Computed values

When Zr$_{2}$PdCu$_{2}$ in I4/mmm is calculated with PBEsol, the volume is 16 Å³ per atom.